{"compound": "Zn2PtO4", "space_group": "Cmm2", "system": "(201) surface", "method": "r²SCAN", "surface formation energy [J/m2]": 1.3}